DFT results

- a-InGaZnO₄ (cooling rate 270 K/ps), O atom (bonded to 1 In, 1 Ga and 1 Zn; 3.74 Å from the defect) at interstitial H (charge +1; as a hydroxyl; nearest metals Ga at 2.4 Å, Ga at 2.6 Å, In at 2.7 Å, In at 2.8 Å and Ga at 2.9 Å): r2SCAN (remark: not checked against measurements; a learned potential made the glass; without the cell's charged background, about 0.2 eV higher per unit of positive charge; with the core hole its sign may differ) O 1s binding energy shift in the initial-state approximation, relative to the O mean in the pristine film 0.05 eV, O 1s binding energy shift without final-state effects, relative to the same atom in the absence of the defect 0.31 eV